DFT results

[r2SCAN molecular dynamics] Si(111), with one H on each top Si atom, then modified (added HF: 1.7 per nm²), recoil ejection of SiHF2 from the surface, kick along the outward normal to the group SiHF2 as a whole, which has 1 Si-Si bond to the surface and whose Si lies 0.65 Å below the highest atom, 1.15 nm² cell at 0 K, one trajectory after a recoil of 4.473 eV: attractive force drawing SiHF2 back to the surface after 14.8 fs = 1.94 eV/Å, attractive force drawing SiHF2 back to the surface after 31.3 fs = 2.10 eV/Å, attractive force drawing SiHF2 back to the surface after 50.8 fs = 1.95 eV/Å, attractive force drawing SiHF2 back to the surface after 77.8 fs = 1.49 eV/Å, attractive force drawing SiHF2 back to the surface after 115.3 fs = 0.60 eV/Å